Computed values

r²SCAN run on Cr5C2Se (P1) finished: ρ = 6.04 g/cc, ΔE vs. competing phases = 128 meV/atom, E_coh = 4.45 eV/atom, electronic density of states at the Fermi level N(EF) = 0.40 per eV per atom
r²SCAN+U run on Ti3SiO6 (P2_12_12_1) finished: ΔEf = -3.01 eV/atom
r²SCAN run on Ag2HfSiO5 (P2_1/c) finished: ΔEf = -2.31 eV/atom
r²SCAN run on Cu3GaO6 (C2/m) finished: ΔEf = -0.81 eV/atom
r²SCAN run on Cu2AgIn3 (Cm) finished: magnetic moment per atom = 0.00 μ_B/atom
r²SCAN+rVV10 run on Sb2Te2S(0001) surface (R-3m) finished: surface energy per unit area = 0.16 J m-2
r²SCAN run on Ag3B2 (P4/mbm) finished: ρ = 8.70 g/cc, ΔE vs. competing phases = 623 meV/atom, E_coh = 3.58 eV/atom, electronic density of states at the Fermi level N(EF) = 0.29 per eV per atom
r²SCAN+rVV10 run on HfInBiSe (Cmm2) finished: volume per atom = 25.0 Å³/atom
r²SCAN run on BaAuInO4 (C2/m) finished: calculated minimum vertical gap between the valence and conduction bands = 2.49 eV
r²SCAN+rVV10 run on GeSi2Se6 (P2_1/c) finished: ρ = 4.12 g/cc, ΔE vs. competing phases = 3 meV/atom, E_coh = 3.76 eV/atom
PBEsol+DMFT at 600 K with a fixed double counting, paramagnetic run on V6InSn (Pmma) finished: gap in the paramagnetic DMFT spectral function = 0.0 eV, mass enhancement m*/m from DFT+DMFT = 1.49, DMFT electronic specific heat coefficient per formula unit = 35.9 mJ/(mol K²), largest instantaneous local magnetic moment along one axis from DMFT = 2.01 μ_B, maximum persistent local magnetic moment along one axis in the paramagnetic state (DMFT) = 0.47 μ_B
r²SCAN run on SrTaCu2As3 (Cmce) finished: magnetic moment per atom = 0.00 μ_B/atom
r²SCAN run on NaIn3 (Pm-3m), (111) surface finished: surface energy per unit area = 0.39 J m-2
r²SCAN run on Ta4Si (Fmmm) finished: volume per atom = 17.1 Å³/atom
r²SCAN run on CaRhAl (Pnma) finished: volume per atom = 19.3 Å³/atom
the RPA on the rivals' mixture (on r²SCAN's orbitals) run on α-aluminum arsenate finished: E_RPA(compound) − E_RPA(competing phases) = -88 meV/atom
HSE06 run on CaMnIrO6 (P-31c) finished: calculated energy gap = 1.82 eV
r²SCAN+U run on MnFeSc2O6 (Pmn21) finished: bulk modulus K = 188 GPa
PBEsol+DMFT at 600 K with a fixed double counting run on CrB-type niobium monoboride finished: DMFT magnetic-ion character of the band-edge states (lesser of the two edge values, 0 if there is no gap or a broad band defines it) = 0.00 %
HSE06 run on AgGeAsO6 (P312) finished: calculated minimum vertical gap between the valence and conduction bands = 1.71 eV
r²SCAN run on Ag3Fe3Sc2O3F12 (R32) finished: magnetic moment per atom = 0.00 μ_B/atom
PBEsol+DMFT at 600 K with a fixed double counting, paramagnetic run on Cu3Co2Se4 (P-42m), double counting: fixed, bands: pbesol, kelvin: 600 finished: gap in the paramagnetic DMFT spectral function = 0.0 eV, mass enhancement m*/m from DFT+DMFT = 2.62, DMFT electronic specific heat coefficient per formula unit = 61.4 mJ/(mol K²), maximum persistent local magnetic moment along one axis in the paramagnetic state (DMFT) = 1.35 μ_B, largest instantaneous local magnetic moment along one axis from DMFT = 1.86 μ_B
r²SCAN+U run on Ba3Fe3CrW3O18 (P3) finished: bulk modulus K = 128 GPa
HSE06 run on In2SeS (P3m1) finished: calculated energy gap = 0.96 eV
r²SCAN run on SnSi3 (P-3) finished: ΔEf = 0.10 eV/atom
r²SCAN run on Ti3Si (Cmcm) finished: volume per atom = 16.2 Å³/atom
r²SCAN run on ThMn2Ge2 (I4/mmm) finished: site magnetic moment (max.) = 3.60 μ_B, μ0M = 0.00 T, absolute spin polarisation at the Fermi level = 0.00 %, ferromagnetic stabilization energy relative to the lowest competing magnetic order = -135 meV per magnetic atom; vs experiment: ThMn2Ge2 (phase not stated): ordered moment = 1.8 μB (for Mn, 80 K, approximate, common to the compound series, neutron diffraction)
r²SCAN run on CsNi3Ag5 (P6/mmm) (remark: the magnetic order is undecided) finished: magnetic moment per atom = 0.15 μ_B/atom
r²SCAN run on ThWN3(101) surface (Pnma) finished: work function φ = 2.20 eV
r²SCAN run on CaReSiO5 (C2/c) finished: volume per atom = 12.0 Å³/atom
r²SCAN+U run on MgTi3O4 (C2/m) finished: magnetic moment per atom = 0.00 μ_B/atom
r²SCAN run on Mn6CoOs2 (C2/m) finished: ρ = 10.72 g/cc, ΔE vs. competing phases = 83 meV/atom, E_coh = 4.55 eV/atom, electronic density of states at the Fermi level N(EF) = 0.71 per eV per atom